{"compound": "GeTiSe3", "space_group": "R-3", "system": "sheet, 2 layers", "method": "LDA", "highest spin magnetic moment among all atomic sites [μ_B]": 0.000}
{"compound": "Ge7 S2 Se2 Te3", "space_group": "Cm, monoclinic", "system": "neutral native Ge interstitial, 56 atoms per supercell", "method": "PBEsol", "maximum atomic displacement in the host lattice [Å]": 1.030}
{"compound": "Ca-Mg-La compound CaMgLa₂", "space_group": "P4/mmm, tetragonal", "method": "MVS", "density of states within about 0.2 eV of the Fermi energy [states/eV per atom]": 0.779, "average v_F [10⁵ m/s]": 2.653}
{"compound": "Ti-Mo compound Ti₅Mo", "space_group": "P1̄, triclinic", "system": "(001) surface plane, 13.2-Å-thick slab", "method": "HSE06", "density of states within about 0.2 eV of the Fermi energy [states/eV per atom]": 0.844}
{"compound": "Ti-Pt compound Ti₂Pt₃", "space_group": "Cmcm, orthorhombic", "system": "(001) surface plane, 6.9-Å-thick slab", "method": "HSE06", "density of states within about 0.2 eV of the Fermi energy [states/eV per atom]": 0.452}
{"compound": "Pb6S2Se3Te", "space_group": "C2/m", "system": "P substituting for S, 25% P", "method": "HSE06", "theoretical maximum gap around the Fermi energy [eV]": 0.696, "theoretical energy separation between the highest filled and lowest empty states [eV]": 0.000}
{"compound": "Br1 Cs5 H4", "space_group": "C2/m, monoclinic", "system": "neutral H vacancy defect (site 1 of 2), 30 atoms per supercell", "method": "DSH", "theoretical maximum gap around the Fermi energy [eV]": 3.058, "theoretical energy separation between the highest filled and lowest empty states [eV]": 2.214, "net spin magnetization integrated over the cell [μ_B]": 1, "highest spin magnetic moment among all atomic sites [μ_B]": 0.023}
{"compound": "niobium tungsten sulfide Nb₃WS₈", "space_group": "R3̄m, rhombohedral", "method": "r²SCAN+D3(BJ)", "density of states within about 0.4 eV of the Fermi energy [states/eV per atom]": 0.497, "enthalpy of mixing ΔH_mix from the R3̄m end members NbS₂ and WS₂ [meV atom⁻¹]": 6.933}
{"compound": "titanium tantalum vanadium oxide Ti₂TaVO₈", "space_group": "Imm2, orthorhombic", "method": "r2SCAN", "heat of formation [eV atom⁻¹]": -3.12}
{"compound": "Cu2 Hg1 Se2 Si1 Te2", "space_group": "Aem2, orthorhombic", "method": "mBJ", "median optical transition energy [eV]": 3.709}
{"compound": "B1 C2 La1 Y1", "space_group": "I4mm, tetragonal", "method": "r²SCAN+SOC", "cell volume per atom [A^3/atom]": 15.9}
{"compound": "magnesium cadmium zinc oxide Mg₃Cd₄ZnO₈", "space_group": "Pmm2, orthorhombic", "method": "PBEsol", "B_0 [GPa]": 151}
{"compound": "indium gallium telluride InGa₄Te₇", "space_group": "Pmn2₁, orthorhombic", "system": "neutral Ga-on-Te antisite (site 4 of 4), 24-atom supercell, referenced to the pure elements", "method": "PET-OMat-S (machine-learned potential)", "defect formation enthalpy ΔH_f [eV]": 1.03}
{"compound": "Cs2 F5 Mo1 O1", "system": "thin (100)-oriented layer, ≈10-Å-thick layer, film plane {110} in the underlying cubic frame, outermost F exchanged for Br", "method": "HSE12", "theoretical E_gap [eV]": 3.04}
{"compound": "potassium lithium magnesium oxide KLiMgO₂", "space_group": "C2/m, monoclinic", "system": "neutral Li-on-K antisite, 30-atom supercell, referenced to the pure elements", "method": "SevenNet-l3i5 (machine-learned potential)", "defect formation enthalpy ΔH_f [eV]": -0.21}
{"compound": "Hf-In compound Hf₃In₄", "space_group": "P4/mbm, tetragonal", "system": "(100) surface plane, 15.2-Å-thick slab", "method": "HSE06", "density of states within about 0.2 eV of the Fermi energy [states/eV per atom]": 0.723}
{"compound": "ruthenium diboride (RuB₂)", "space_group": "Pmmn, orthorhombic", "system": "Li on the Ru site, 1 out of 8", "method": "r²SCAN+D3(BJ)", "substitution energy E_sub [eV]": 2.24}
{"compound": "Cd3Hg2Zn2S7", "space_group": "Cm", "system": "Al substituting for Hg (site 1 of 2), 1 in 6", "method": "r2SCAN", "substitution energy E_sub [eV]": -1.85}
{"compound": "V-Rh-Pd compound V₅Rh₄Pd", "space_group": "P4/mmm, tetragonal", "system": "Ti on the vanadium site (site 1 of 3), 10% Ti-doped", "method": "PBEsol", "density of states within about 0.4 eV of the Fermi energy [states/eV per atom]": 1.090}
{"compound": "Ti-Ru compound Ti₂Ru", "space_group": "I4/mmm, tetragonal", "method": "PBEsol", "density of states within about 0.4 eV of the Fermi energy [states/eV per atom]": 1.007}
{"compound": "Pd-Cu-Zn-Al compound PdCuZnAl", "space_group": "P4mm, tetragonal", "system": "(110) surface plane, 10.7-Å-thick slab", "method": "HISS", "theoretical E_gap [eV]": 0.00}
{"compound": "Mo2 S2 Se1 Te1", "system": "P on the Se site in a sheet, 1 out of 6", "method": "r2SCAN", "net spin magnetization integrated over the cell [μ_B]": 1, "highest spin magnetic moment among all atomic sites [μ_B]": 0.209}
{"compound": "Ti-Ru-Sn compound Ti₃Ru₂Sn₃", "space_group": "P6̄2m, hexagonal", "system": "(101̄0) surface plane, 6.3-Å-thick slab", "method": "PBEsol", "vacuum work function [eV]": 4.30}
{"compound": "hafnium titanium telluride Hf₂TiTe₆", "space_group": "P3̄m1, trigonal", "system": "I on the Te site (site 1 of 3), 1 out of 24", "method": "r²SCAN+D3(BJ)", "substitution energy E_sub [eV]": -0.22}